{"formula": "H/Ge(100)-(2×1) with H-Ge-Ge-H dimers", "case": "etch step (*Ge)2(*GeH)GeH + HBr(g) → (*Ge)2GeHBr + *GeH2 (HBr breaking the Ge-Ge dimer bond), cell area 1.28 nm²", "xc": "transition-state theory on rev-vdW-DF2//r2SCAN+rVV10", "remark": "r2SCAN+rVV10 missed its lab check on barriers; a lower path may exist", "log10 of the rate of crossing the barrier in s⁻¹ (from the gas at 1 Torr, per free site, 25 °C)": -11.5, "log10 of the rate of crossing the barrier in s⁻¹ (from the gas at 1 Torr, per free site, 250 °C)": -5.2, "log10 of the rate of crossing the barrier in s⁻¹ (from the gas at 1 Torr, per free site, 600 °C)": -1.7, "log10 of the rate constant of crossing the barrier in s⁻¹ (from the adsorbed state, 25 °C)": -4.7, "log10 of the rate constant of crossing the barrier in s⁻¹ (from the adsorbed state, 250 °C)": 2.5}
{"formula": "H/Si(001)-(2×1)", "case": "reaction SiH4(g) + H* → SiH3* + H2(g) (exchange with a surface group; the two bonds swap partners) at a surface Ge atom next to Ge, 2.36 nm² supercell", "xc": "transition-state theory on RPBE//r2SCAN+rVV10", "remark": "not checked against measurements", "log10 of the rate of crossing the barrier in s⁻¹ (from the gas at 1 Torr, per free site, 400 °C)": -16.2, "log10 of the rate of crossing the barrier in s⁻¹ (from the gas at 1 Torr, per free site, 600 °C)": -11.6, "log10 of the rate of crossing the barrier in s⁻¹ (from the gas at 1 Torr, per free site, 800 °C)": -8.7, "log10 of the rate of crossing the barrier in s⁻¹ (from the gas at 1 Torr, per free site, 1000 °C)": -6.6}
{"formula": "(101) face of low cristobalite (SiO2) bearing 4.9 F atoms per nm²", "case": "etch step (*O)SiF3 + HF(g) → *OH + SiF4(g) (HF breaking the last Si-O back bond; once the site has reacted with 2 HF), cell area 1.63 nm²", "xc": "transition-state theory on HSE06-D3(BJ)//r2SCAN+rVV10", "remark": "r2SCAN+rVV10 missed its lab check on barriers", "log10 of the rate of crossing the barrier in s⁻¹ (from the gas at 1 Torr, per free site, 25 °C)": -13.7, "log10 of the rate of crossing the barrier in s⁻¹ (from the gas at 1 Torr, per free site, 250 °C)": -6.9, "log10 of the rate of crossing the barrier in s⁻¹ (from the gas at 1 Torr, per free site, 600 °C)": -3.2, "log10 of the rate constant of crossing the barrier in s⁻¹ (from the adsorbed state, 25 °C)": -8.5, "log10 of the rate constant of crossing the barrier in s⁻¹ (from the adsorbed state, 250 °C)": 0.2, "log10 of the rate constant of crossing the barrier in s⁻¹ (from the adsorbed state, 600 °C)": 4.8}
{"formula": "H/Si(100)-(2×1) with H-Si-Si-H dimers", "case": "etch step (*Si)2(*SiH)SiF + HF(g) → (*Si)2SiF2 + *SiH2 (HF breaking the Si-Si dimer bond; doped with P; P in place of a subsurface Si, two bonds from the site), cell area 1.18 nm²", "xc": "transition-state theory on RPBE//r2SCAN+rVV10", "remark": "r2SCAN+rVV10 missed its lab check on barriers; a state is metallic, and so sensitive to the k-mesh; for very heavy doping, and the dopant's effect is uncertain by about 0.1 eV", "log10 of the rate of crossing the barrier in s⁻¹ (from the gas at 1 Torr, per free site, 25 °C)": -20.3, "log10 of the rate of crossing the barrier in s⁻¹ (from the gas at 1 Torr, per free site, 250 °C)": -10.2, "log10 of the rate of crossing the barrier in s⁻¹ (from the gas at 1 Torr, per free site, 600 °C)": -4.7}